According to GFN1-xTB (tight binding), W4SeS7 (space group Cm) (-1.2% biaxial strain in the (100) plane) (remark: doubtful) has a mean electron effective mass of 0.71 m_e.
According to SCAN, SnGeO2 (space group Pmc21) has a mean electron effective mass of 0.39 m_e.
At the PW91 level, BaAg2O2 (space group I41/amd) (-0.5% biaxial strain in the (110) plane) (remark: doubtful: the differences between the cells may be largely numerical noise or rounding) shows a mean electron effective mass of 0.78 m_e.
According to r2SCAN+rVV10, HgPbS2 (space group P3m1) has a mean electron effective mass of 0.21 m_e.
According to TPSS, NaLaZr2O6 (space group P4/mmm) has a mean electron effective mass of 0.59 m_e.
At the r2SCAN level, B-O5Ta2 (ε_biax = +1.2% in the (001) plane) (remark: doubtful) shows a mean electron effective mass of 2.11 m_e.
At the AM05 level, NaBBr4 (space group Cmcm) shows a mean electron effective mass of 0.41 m_e.
According to PBEsol, ordered Sn0.25Si0.75O2 (space group C2) (uniaxial strain ∥ [010]: +3%) has a mean electron effective mass of 0.77 m_e.
According to r2SCAN+D3(BJ)-ATM, ordered Al0.5Ga0.5P (space group P3m1) has a mean electron effective mass of 0.29 m_e.
According to LDA, orthorhombic SiS2 (space group Ibam) has a mean electron effective mass of 0.87 m_e.
According to GLLB-SC, Ge2SbScTe5 (space group P3m1) has a mean electron effective mass of 0.58 m_e.
According to PBEsol, HfO8Si3 (space group P3m1) (at the lattice parameters of GeSi3O8) has a mean electron effective mass of 0.67 m_e.